Simulation summary

VPO5 (P4/nmm, No. 129), P4/nmm starting geometry by HSE06 hybrid DFT (remark: doubtful: it relaxed to a cell whose proportions differ from the given one's by over 8%) -> ΔH_f -2.37 eV atom⁻¹ [measured: VPO5 (phase not stated): formation enthalpy = -1658.5 kJ/mol, or -2.4556 eV/atom (298 K)]
Sc4C3 (I-43d, No. 220), (110) biaxial strain, ε_∥ = -2.4%, ε_⊥ = 0 by r2SCAN meta-GGA -> computed direct gap E_g,dir 0.388 eV
Mn2Zn2N (P4/mmm, No. 123) by PBEsol+SOC -> D(E) averaged from about 0.2 eV below to about 0.2 eV above E_F 0.630 states/eV per atom, highest spin moment of any atom 3.377 μ_B, largest single-atom μ_orb (magnitude) 0.022 μ_B
CoPtNi6Si8 (Pm, No. 6) by MACE-MPA-0 (machine-learned potential) -> atomic volume 12.4 A^3/atom
BaSr2CdSb2O (I4mm, No. 107) by DFT (PBEsol) -> ΔH_f -1.25 eV atom⁻¹
Ir8Li3HgGe4 (I4/mmm, No. 139) by mBEEF (remark: doubtful: it includes the strain energy of another functional's geometry) -> ΔH_f -0.12 eV atom⁻¹
Ge (P43212) by Tersoff (force field) -> G_VRH 22.03 GPa, Young's modulus (Voigt–Reuss–Hill average) 54.14 GPa, stiffness matrix element C11 87.89 GPa, stiffness matrix element C12 36.90 GPa, stiffness matrix element C13 16.67 GPa, stiffness matrix element C33 31.52 GPa [measured: Ge (Fd-3m): shear modulus = 55 GPa (polycrystal, 298 K), Young's modulus = 141 GPa (orientation average)]
HfNb2WO10 (P4, No. 75), under 10 GPa by HSE06 hybrid DFT -> computed direct gap E_g,dir 3.324 eV, median of the optical transition energies 9.170 eV
Hf7Ni6 (R-3m), on the lattice of Ti7Ni6 by DFT (PBEsol) -> computed bandgap energy 0.00 eV
CsMnC3N3 (Fm-3m, No. 225), uniaxial strain ∥ [111]: -0.75% by PBEsol+SOC -> D(E) averaged from about 0.4 eV below to about 0.4 eV above E_F 0.233 states/eV per atom, highest spin moment of any atom 1.442 μ_B, largest single-atom μ_orb (magnitude) 0.037 μ_B
In2Ga2S5Se (C2) by r2SCAN meta-GGA -> atomic volume 20.8 A^3/atom
GaAl5As6 (Pmm2, No. 25), (001) plane strained biaxially by +1.2% by DFT-LDA -> strain energy E_s 2.197 meV/atom, ⟨σ_∥⟩ (tension positive) 1.308 GPa
NaCd2InS4 (Cm, No. 8) by r2SCAN meta-GGA -> median of the optical transition energies 6.230 eV
LaAg4In (Cmmm) by r2SCAN meta-GGA -> ΔH_f -0.28 eV atom⁻¹
YCrNi4 (F-43m, No. 216) by r2SCAN+rVV10 -> D(E) averaged from about 0.2 eV below to about 0.2 eV above E_F 0.777 states/eV per atom, spin polarisation of the electronic states near the Fermi level -34.73 %, highest spin moment of any atom 3.799 μ_B
Ag4HF3 (Pm-3m, No. 221) by DFT (PBEsol) -> harmonic mean of the directional hole effective masses 0.477 m₀, stiffness matrix element C11 112.9 GPa, stiffness matrix element C12 65.19 GPa, stiffness matrix element C44 -4.67 GPa
BaMgBiTaO6 (F-43m, No. 216) by r2SCAN meta-GGA -> electron band mass 0.30 m₀
Sc8Au6InSn (C2/m, No. 12) by DFT (PBEsol) -> atomic volume 19.6 A^3/atom
LiCrS2 (P-3m1) by r2SCAN0 (remark: not the ground state) -> computed bandgap energy 3.19 eV
C4H5IN2O (P-1, No. 2), under 8 GPa by HSE06+D3(BJ) -> electron band mass 1.82 m₀
ordered In0.25Ga0.75Sb0.25As0.75 (P3m1, No. 156) by PET-OMat-S (machine-learned potential) -> lowest zone-center optical phonon frequency (negative if imaginary) 31.19 cm⁻¹
CoCu (P-3m1), at 10 GPa by r2SCAN meta-GGA -> lattice parameter along the a axis 2.457 Å, c lattice constant 12.16 Å, ρ_calc 9.598 g cm⁻³, mean nearest-neighbour distance 2.442 Å, d_min(Cu–any atom) 2.457 Å
Rb3NiO2 (P42/mnm, No. 136), spin polarization neglected by DFT-LDA (remark: doubtful: it includes the strain energy of another functional's geometry) -> energy with respect to the ferromagnetically initialized state 164.0 meV per Ni atom
Mn2Pd3Al (P4mm, No. 99), ferromagnetically ordered by WC -> magnetic moment 1.31 μ_B/atom